## In-Ga-Zn oxide (amorphous, 4:1:1 metal atomic ratio), 102 O atoms, pristine, quenched model 5
DFT (r2SCAN) results
remark: not checked against measurements; a learned potential made the glass
standard deviation of per-atom O 1s binding-energy shifts in the initial-state approximation: 0.30 eV
most negative O 1s core-level binding-energy shift from the average (initial-state approximation): -0.82 eV
largest upward shift of the O 1s core-level binding energy from its site-averaged value (initial-state model): 0.86 eV